| Formula | Space group | Functional | Remark | Formation energy referenced to the I4mm phases of HfZr<sub>2</sub>CN<sub>2</sub> and HfTi<sub>2</sub>CN<sub>2</sub> [meV per atom] |
|---|---|---|---|---|
| TiZr<sub>3</sub>Hf<sub>2</sub>C<sub>2</sub>N<sub>4</sub> | Amm2 | PBEsol | doubtful: it includes the strain energy of another functional's geometry | 34.11 |
| Ti<sub>3</sub>ZrHf<sub>2</sub>C<sub>2</sub>N<sub>4</sub> | Amm2 | revTPSS | doubtful: it includes the strain energy of another functional's geometry | 37.50 |